## CoSb2Y6 in P-62m
SOGGA11 results
density of states within about 0.4 eV of the Fermi level: 1.201 states/eV per atom

## Hf3Y2Zn2 in R3m, Hg_Zn defect (next to 4 Hf, 4 Y and 3 Zn), site fraction 1/8
DFT (PBEsol) results
density of states within about 0.4 eV of the Fermi level: 0.717 states/eV per atom

## HfPdSn in P6_3mc
r2SCAN meta-GGA results
density of states within about 0.4 eV of the Fermi level: 0.221 states/eV per atom

## CSi5Sn2 in Pm, neutral Sn_Si defect (site 4 of 5), calculated in a cell of 32 atoms
r2SCAN+SOC results
density of states within about 0.4 eV of the Fermi level: 0.208 states/eV per atom

## C3Hf2Nb in P-3m1, Ti_Hf defect, site fraction 1/8
HSE12s results
density of states within about 0.4 eV of the Fermi level: 0.199 states/eV per atom

## LaGe in Pnma, Ga substituting for Ge, 25% Ga
r2SCAN+SOC results
density of states within about 0.4 eV of the Fermi level: 0.774 states/eV per atom

## Bi5S7 in C2/m, neutral V_S defect (site 2 of 4), calculated in a cell of 36 atoms
DFT-LDA results
density of states within about 0.4 eV of the Fermi level: 0.139 states/eV per atom

## Ge4MgPd3Sr2 in C222, La_Sr defect, site fraction 1/6
DFT (PBEsol) results
density of states within about 0.4 eV of the Fermi level: 0.480 states/eV per atom

## D011 nickel trialuminide, Pd_Ni defect, site fraction 1/8
DFT (PBEsol) results
density of states within about 0.4 eV of the Fermi level: 0.292 states/eV per atom

## Ti2CSb in R-3m
vdW-DF2 results
density of states within about 0.4 eV of the Fermi level: 0.841 states/eV per atom

## Nb14WPt in Cmmm, Mo substituting for Nb (site 3 of 6), 1 in 28
HSE06 hybrid DFT results
density of states within about 0.4 eV of the Fermi level: 0.799 states/eV per atom

## GaNi4Sc in F-43m, Mn_Ni defect, site fraction 1/16
WC results
density of states within about 0.4 eV of the Fermi level: 0.759 states/eV per atom
spin polarisation near the Fermi level: -1.09 %
net spin moment of the cell: 3.274 μB
largest spin moment on one atom: 2.697 μB

## Al3Co3Ti2 in P4mm, Zn_Al defect (12-fold site), site fraction 1/12
HSE06 hybrid DFT results
density of states within about 0.4 eV of the Fermi level: 0.396 states/eV per atom

## Mo2S8TiW in P3m1, neutral W_Mo defect (site 2 of 2), calculated in a cell of 36 atoms
r2SCAN meta-GGA results
density of states within about 0.4 eV of the Fermi level: 0.143 states/eV per atom

## cubic perovskite strontium ferrate(IV)
v2-sregTM results
density of states within about 0.4 eV of the Fermi level: 0.236 states/eV per atom
spin polarisation near the Fermi level: -29.90 %
largest spin moment on one atom: 2.958 μB
expt.: ordered moment 2.7 μB (cubic perovskite, for Fe, spiral order, near-stoichiometric oxygen)

## Ba3Ge4In2 in C2/m, Sb_Ge defect (next to 3 In), site fraction 1/12
r2SCAN meta-GGA results
density of states within about 0.4 eV of the Fermi level: 0.231 states/eV per atom

## Rh3NiZn4 in P4/mmm, Ga substituting for Zn (14-fold site), 12.5% Ga
DFT (PBEsol) results
density of states within about 0.4 eV of the Fermi level: 0.580 states/eV per atom

## PdRh2Y5 in Fmmm
r2SCAN meta-GGA results
density of states within about 0.4 eV of the Fermi level: 0.803 states/eV per atom

## AuIn6Sr2 in P-3, neutral V_Sr defect, calculated in a cell of 27 atoms
r2SCAN meta-GGA results
density of states within about 0.4 eV of the Fermi level: 0.460 states/eV per atom

## Al4Cu3Ru in P4/mmm, neutral Cu_Ru defect, calculated in a cell of 32 atoms
TM results
density of states within about 0.4 eV of the Fermi level: 0.293 states/eV per atom

## In22Pd3Sn2Y6 in P2, dopants on mutually distant sites
DFT-LDA results
density of states within about 0.4 eV of the Fermi level: 0.417 states/eV per atom

## TiMoNi2Al4 in Pmm2, Nb substituting for Mo, 1 in 4
optB88-vdW results
density of states within about 0.4 eV of the Fermi level: 0.713 states/eV per atom

## IrCuAl2 in Cmme, neutral Al-on-Ir antisite, 32-atom cell
HSEsol+SOC results
density of states within about 0.4 eV of the Fermi level: 0.179 states/eV per atom

## Ca2RhNi3Sb4 in C222
HSE03 results
density of states within about 0.4 eV of the Fermi level: 0.452 states/eV per atom

## In2Pd3PtY2 in P3m1, Pb_In defect (next to 6 Pd), site fraction 1/8
r2SCAN meta-GGA results
density of states within about 0.4 eV of the Fermi level: 0.524 states/eV per atom

## CoFe8Pt2Rh in C2/m
DFT (PBEsol) results
density of states within about 0.4 eV of the Fermi level: 0.903 states/eV per atom
spin polarisation near the Fermi level: -44.67 %
largest spin moment on one atom: 2.755 μB
energy of mixing from Fe4RhPt and Fe4CoPt in the Cmmm structure: -0.044 meV/atom

## SrAg2Al5 in Immm, Cd substituting for Ag, 1 in 8
AM05 results
density of states within about 0.4 eV of the Fermi level: 0.309 states/eV per atom

## Mg2Rh5B2Ge in P4/mbm
HSE06 hybrid DFT results
density of states within about 0.4 eV of the Fermi level: 0.146 states/eV per atom

## Al3Ta2Zn3 in Pmmm, In_Zn defect (next to 4 Al, 4 Ta and 4 Zn), site fraction 1/12
DFT (PBEsol) results
density of states within about 0.4 eV of the Fermi level: 0.371 states/eV per atom

## MoTe8Ti2W in P-6m2, Nb_W defect, site fraction 1/4
r2SCAN+rVV10 results
density of states within about 0.4 eV of the Fermi level: 0.389 states/eV per atom

## AlMgNiPt in F-43m
r2SCAN meta-GGA results
density of states within about 0.4 eV of the Fermi level: 0.486 states/eV per atom

## Ge2Ni5Ru2Si2 in P3m1, Cu_Ni defect (next to 1 Ge, 3 Ni, 6 Ru and 4 Si), site fraction 1/15
HSE06 hybrid DFT results
density of states within about 0.4 eV of the Fermi level: 0.288 states/eV per atom